B2GP-PLYP-D3(BJ)//ωB97X-D3(BJ) run on gaseous CBr3, name: tribromomethyl radical (remark: not checked against measurements) finished: vertical ionisation energy (VIE) = 8.04 eV, EA (vertical) = 0.98 eV, adiabatic electron affinity = 2.26 eV, VDE of the anion = 3.21 eV
GGA-PBEsol run on W_6 on unpassivated Si(100) p(2×2) (buckled-dimer reconstruction), lowest form found, unreacted with the surface (remark: the same calculation in r2SCAN+rVV10 missed its lab check; an atom lies within the surface; rests on an intact structure that is metastable against reacting with the surface) finished: E_f/atom, referenced to the bulk metal = 1.62 eV, energy released per atom on forming the adsorbed cluster from free gas-phase atoms (positive if exothermic) = 7.53 eV, energy to split into supported clusters of 4 and 2 atoms = 2.09 eV, energy to split into supported clusters of 3 and 3 atoms = 2.53 eV
r²SCAN run on amorphous In-Ga-Zn oxide (In:Ga:Zn = 2:1:3), O atom (neighbours Zn at 1.96 Å (which has 4 O), Zn at 1.98 Å (4 O), Zn at 2.15 Å (4 O), In at 2.22 Å (6 O); H at 2.28 Å; 2.28 Å from the defect) at interstitial H (charge 0; as H on metal; nearest metals Zn at 1.7 Å, In at 2.0 Å, Zn at 2.8 Å, Zn at 2.9 Å and Zn at 3.0 Å) (remark: a learned potential made the glass; the structure isn't a minimum in HSE06; this form is never the stable one in HSE06) finished: isotropic hyperfine interaction constant of the ¹⁷O nucleus = -32.9 MHz, ¹⁷O hyperfine principal value (smallest in magnitude) = -7.6 MHz, ¹⁷O hyperfine coupling Ayy (intermediate-magnitude principal value) = -7.8 MHz, largest-magnitude principal component of the oxygen-17 hyperfine interaction = -83.2 MHz
transition-state theory on rev-vdW-DF2//r²SCAN+rVV10 (no better than guessing on published processes) run on bare Cu(111) versus amorphous SiO2 with 4.1 OH per nm², initial uptake of pentakis(dimethylamido)tantalum after the inhibitor (dimethylamino)trimethylsilane (100 Pa; a layer with a one-molecule gap in each cell wherever it stays), precursor at 10 Pa (remark: this method missed its lab check on sticking probabilities; first steps on ideal surfaces, not a film's selectivity; one patch of a glass that a learned potential made; the slab has a lower form; this approach missed its lab check on selectivity; uptake on Cu(111) may be too high; uptake on SiO2 may be too high) finished: log10 of the Cu(111)/SiO2 uptake rate ratio at 150 °C = 10.7, log10 of the Cu(111)/SiO2 uptake rate ratio at 250 °C = 9.2
GGA-PBEsol run on anatase TiO2 with 1 Sn for Ti in 8 formula units, stress-free, space group P-42m, the ideal anatase cell's axes a ≤ b (remark: not checked against measurements) finished: lattice parameter a = 3.787 Å, b = 3.787 Å, c = 9.752 Å, formula unit volume Vfu = 34.97 Å^3
harmonic transition-state theory on r²SCAN+rVV10//rev-vdW-DF2 run on HCl(ads) → Cl(ads) + H(ads) on Mo(110) with 8.9 Cl atoms per nm² preadsorbed, 1.12 nm² cell (remark: the same calculation in rev-vdW-DF2 missed its lab check on clean surfaces' barriers; the barrier may be too high, as the path starts above the reactants' lowest state; the layer rearranges into a higher form than its reference, and a lower one may exist) finished: lg(k_fwd/s⁻¹) at 200 °C = 5.6, lg(k_fwd/s⁻¹) at 300 °C = 6.7, lg(k_fwd/s⁻¹) at 400 °C = 7.4, log₁₀ of the reaction probability per gas-surface collision at 300 °C, without blocking by the layer = -5.5
HSE06 (partly with r²SCAN force constants) + T-matrix and Boltzmann transport run on cubic diamond (C), Co_{i} center, charge -1, no free-carrier scattering, 1e20 defects/cm³, 300 K, relaxation-time approximation (remark: the same calculation in r2SCAN missed its lab check on dopants that give free carriers; from a small supercell, whose images affect the defect strongly) finished: phonon frequency at 50% thermal conductivity accumulation = 3.8 THz, MFP below which phonons contribute 50% of the lattice thermal conductivity = 1100 nm
HSE run on m-ZrO2, S_{O} center, on the 4e site with 3 Zr + 1 O neighbours at a mean 2.21 Å (remark: an unsure finite-size correction; the host's gap may be too narrow) finished: (6+/4+) charge transition level above the VBM = 1.42 eV, (6+/4+) charge transition level below the CBM = 3.84 eV